Simulation summary

## rhombohedral CuCa2LiSeS2 in R3m
AFQMC on cohesion (with the RPA's size correction) results
AFQMC cohesive energy: 4.24 eV/atom
relative correlation contribution to the cohesive energy: 32 %

## TiGeRuO6 in P21
r2SCAN results
decomposition energy ΔE_d (compound minus competing phases): 11 meV per atom

## tetragonal Mn4LuSi2 in P4_2/mnm, double counting: fixed, bands: r2scan, kelvin: 600
r²SCAN+DMFT at 600 K with a fixed double counting, paramagnetic results
maximum DMFT instantaneous local moment √⟨m_z²⟩: 2.61 μB

## rock-salt ScN in Fm-3m
AFQMC on the volume (against r²SCAN) results
auxiliary-field quantum Monte Carlo correction to the volume: -0.5 %

## triclinic Ag3HSe2O8 in P1
r2SCAN results
decomposition energy ΔE_d (compound minus competing phases): 21 meV per atom

## tetragonal MgSbTe in P4/mmm
r²SCAN+rVV10 results
calculated energy gap: 0.00 eV

## tetragonal Al16Fe4Nb3Ti in P4/mmm
r2SCAN results
remark: the magnetic order is undecided
net magnetization: 0.35 Bohr magnetons per atom

## triclinic HfPd2CoO6 in P-1
r²SCAN+U results
volumetric mass density: 8.02 g/cc

## tetragonal ordered Cs2SbI0.5Br0.5Cl5 in P4/mmm, gap: HSE06, wavelength: 1064, thickness: 500
r2SCAN results
calculated E_P at the smallest direct gap: 0.00 eV

## cubic AlRuMnTi in F-43m
PBEsol results
net magnetization: 0.48 Bohr magnetons per atom

## MgZn2FeSn2O8 in P2221
r²SCAN+U results
volumetric mass density: 5.89 g/cc
decomposition energy ΔE_d (compound minus competing phases): -5 meV per atom

## Ti2Cr2AlC3 in P63/mmc
PBEsol results
E_f: -0.56 eV/atom